Formula & Space group & Method & Remark & Electron effective mass [m_0] \\
\hline
orthorhombic PbHf2GeO8 & Cmm2 & TASK & - & 0.46 \\
monoclinic In2TlRbCl4 & P2/m & DFT (r2SCAN) & doubtful & 0.42 \\
Li2MgCdBiSb & Pmm2 & r2SCAN+SOC & - & 0.05 \\
rhombohedral YInSc6N8 & R3m & TASK & - & 0.39 \\
monoclinic ZrGe2S5Te & Cm & rVV10 & doubtful: the gap is so narrow that the bands may be inverted & 0.14 \\
K2Li2SeTe & P4mm & mBEEF & - & 0.33 \\
rhombohedral Bi2LuNaO6 & R3 & r2SCAN+D3(BJ)-ATM & - & 0.53 \\
orthorhombic ZnCu2SiSe2Te2 & Fmm2 & hybrid DFT (HSE06) & - & 0.24 \\